Within r2SCAN+rVV10, the reaction O-H* + O-SiHCl2* → (O)2SiHCl* + HCl (later ligand exchange; following O-H* + SiHCl3 → O-SiHCl2* + HCl; the grafted Si is bonded to one O of the surface) on amorphous SiO$_2$ with an areal OH density of 4.1 groups/nm² (1.45 nm² cell) (remark: one patch of a glass that a learned potential made) is found to have a length of the new Si-O bond in the product of 1.64 Å and a length of the new H-O bond in the product of 0.96 Å.